## Sc2CuGa2 (P4/mbm), neutral Sc-on-Ga antisite, 30-atom supercell, referenced to the pure elements
r2SCAN results
defect formation enthalpy ΔH_f: 1.8 eV

## TaNb11, (001) film, about 15 Å thick
HSE06 results
calculated electronic band gap: 0.0 eV

## Pb2CdO2I2 (C2/m), two-dimensional (2D) nanosheet, 1-layer slab
HSE06 results
calculated direct gap E_g,dir: 3.445 eV

## RuNbO4(001) slab (P-421m), slab thickness = 11.5 Å
HISS results
remark: doubtful
calculated electronic band gap: 0.8 eV